Simulation summary

HfZr2NbN4 (space group R-3m) by TM (remark: doubtful: it includes the strain energy of another functional's geometry) → energy of formation -1.69 eV per atom
SrCaAg2 (space group P4/mmm), (110) surface, 10.6 Å film by r²SCAN → mean distance to the nearest neighbour 3.076 Å, distance between the film's outermost nuclei 8.414 Å, shortest distance between two atoms 2.999 Å
V6AlGe (space group Pm-3), Pb-on-Ge substitution, 1 in 4 by BEEF-vdW (remark: doubtful: it includes the strain energy of another functional's geometry) → substitution energy 2.38 eV
SnSiGe2 (space group Imm2), (110) surface, 7.8 Å film, hydrogen-capped by GGA-PBEsol → ionization potential 4.83 eV
Hf2Ge (space group I4/mcm), Ta-on-Hf substitution, 1 in 16 by vdW-DF2 (remark: doubtful: it includes the strain energy of another functional's geometry) → substitution energy 0.52 eV
Ti5MnPt6 (space group Immm), (001)-oriented surface, 17.6 Å film by GGA-PBEsol → surface energy 2.44 J/m²
MnIrCoAl (space group F-43m), (110) surface, 10.3 Å film by r²SCAN → net moment 1.19 μB per atom
Ca2MnPd3As4 (space group P-4m2), neutral Pd-on-As antisite (site 2 of 3), 30-atom cell by PBEsol+DMFT → largest lasting moment of a d shell in the paramagnet 3.665 μB, largest instantaneous moment of a d shell 3.796 μB
Sr2Pd2Bi3, thin (100)-oriented layer, about 11 Å thick (on the ordered crystal's own axes), with As for the outermost Bi by TM → work function 2.97 eV
ScAl2 (space group P63/mmc), Ta substituting for Sc, 1 in 12 by r²SCAN → lattice constant a 5.301 Å, lattice constant c 8.731 Å, mean distance from the doped site to its 16 nearest neighbours 3.111 Å, change in volume per atom -1.448 %
antiperovskite Co3PdN, In-on-Pd substitution, 1 in 8 by BLYP (remark: doubtful: it includes the strain energy of another functional's geometry) → substitution energy 0.37 eV
Ti2Rh5Si (space group Pbam) by LAK → density of states within about 0.4 eV of the Fermi level 0.374 states/eV per atom
Mg4CdTe5 (space group R3m), (11-20)-oriented surface, 9.1 Å film by HSE → surface energy 0.32 J/m²
ThSe2Cl2 (space group C2/m), atomically thin sheet, 3 layers by vdW-DF-cx → electron affinity 4.55 eV
AgNCO (space group P2_1/m), Se-on-Ag substitution, 1 in 8 by DD-r2SCANH → calculated widest gap near the Fermi level 2.368 eV, calculated gap between filled and empty levels 2.271 eV, net spin moment of the cell 1 μB, largest spin moment on one atom 0.415 μB
1T-tantalum disulphide, Cr-on-Ta substitution, 1 in 9 by optB86b-vdW (remark: doubtful: it includes the strain energy of another functional's geometry) → substitution energy 1.20 eV
BaZnIn3 (space group I4mm), neutral vacant Ba site, 25-atom cell, from the pure elements by r²SCAN → defect formation energy 3.35 eV
Sc6Sn2O, thin (0001)-oriented layer, about 10 Å thick (on the ordered crystal's own axes), with Ga for the outermost Sc by optB88-vdW → calculated band gap 0.00 eV
K3Cu3P2 (space group R-3m), neutral K vacancy (14-fold site), 32-atom cell, from the pure elements by GGA-PBEsol → defect formation energy 1.66 eV
RuPtNi3Al5 (space group P4mm) by vdW-DF2 → calculated band gap 0.00 eV
Ac4SiGeI4 (space group P2/m) by rev-vdW-DF2 → density 6.191 g/cm³, mean distance to the nearest neighbour 3.271 Å, lattice constant a 8.005 Å, lattice constant b 4.630 Å, lattice constant c 11.29 Å, β of the conventional cell 103.6 °
infinite-layer SrCuO2, Sc-on-Sr substitution, 1 in 8 by HSE → substitution energy -1.98 eV
Sr2RhAuC (space group P4/mmm) by r²SCAN → volume 23.0 Å³ per atom
Ta4Co5IrAl6 (space group Fmm2) by GGA-PBEsol → volume 13.7 Å³ per atom
SnGe2N4 (space group Fd-3m) by PET-MAD-S 1.6 (machine-learned potential) → volume 11.0 Å³ per atom
Hf2FeCu (space group Fm-3m) by GGA-PBEsol → volume 15.6 Å³ per atom
ScRuNiSi2 (space group I-4m2), (100) surface, 7.7 Å film by HSE12s → calculated band gap 0.00 eV
ZrTa3Nb4 (space group P4/mmm), Ti-on-Zr substitution, 1 in 4 by HSE (remark: doubtful: it includes the strain energy of another functional's geometry) → substitution energy -0.22 eV
post-perovskite NaCoF3, (110)-oriented surface, 11.4 Å film by HSE → surface energy 0.63 J/m²
VSnS2Se2 (space group Pm) by r2SCAN+D3(BJ) → density of states within about 0.4 eV of the Fermi level 0.402 states/eV per atom, spin polarisation near the Fermi level 64.67 %, largest spin moment on one atom 1.306 μB
Co2PdNi (space group P-6m2), neutral C interstitial, 36-atom cell, from the pure elements by SevenNet-l3i5 (machine-learned potential) → defect formation energy -0.07 eV
YBr3 (yttrium tribromide), neutral vacant Y site in a sheet, 32-atom cell by r²SCAN → net spin moment of the cell 3 μB, largest spin moment on one atom 0.428 μB